At the DD-r2SCAN level, a vacancy–In defect pair (Va_{Ga}–In_{Ga}) in beta-Ga2O3 (ground-state structure at each charge state q) (remark: the supercell may bias an open shell's anisotropy; not checked against measurements) shows a slope of the formation energy with tensile biaxial strain in the (001) plane (charge -1, Fermi level at the valence band top) of -17 meV/% and a slope of the formation energy with tensile strain under uniaxial stress along [100] (charge -1, Fermi level at the valence band top) of -37 meV/%.